Computed values

Hf2CoNi3Si4 (space group Cm), sheared by +2.25% between the [001] and [010] axes by PET-OMAD-S (machine-learned potential) => E(ε) − E(0) 1.481 meV atom⁻¹, τ_shear 1.604 GPa